DFT results

Q: What does transition-state theory on HSE06-D3(BJ)//r2SCAN+rVV10 give for the reaction O-H* + Hf(OiPr)4 → O-Hf(OiPr)3* + iPrOH (Hf(OiPr)4 = tetraisopropoxohafnium) at a full inhibitor layer of (dimethylamino)trimethylsilane (bound by SiMe3(NMe2) + H* → SiC3H9* + C2H7N; 2.8 per nm²), less one molecule per cell, on amorphous SiO2 with 4.1×10¹⁴ OH/cm² (surface cell area 1.45 nm², p = 10 Pa) (remark: not checked against measurements; one patch of a glass that a learned potential made; the slab has a lower form; with estimated vibrations)?
A: The Arrhenius desorption energy E_des of the gaseous product, T = 250 °C is 0.88 eV and the log10(k_des/s⁻¹) of the gaseous product at 250 °C is 9.2.